Computed values

compound & symmetry & system & functional & total net spin on hafnium atoms [electrons] & total net spin on oxygen atoms [electrons] & total net spin on sulfur atoms [electrons] & total net spin on zirconium atoms [electrons] \\
\hline
HfZrO4 & Pc & S on O's site, polar orthorhombic phase, Hf and Zr in alternate (001) planes, charge -1, spin 1/2, on the O site with 1 Hf and 2 Zr at a mean 2.11 Å, about C1 symmetry & PBEsol on HSE06 geometries & 0.12 & 0.30 & 0.01 & 0.57 \\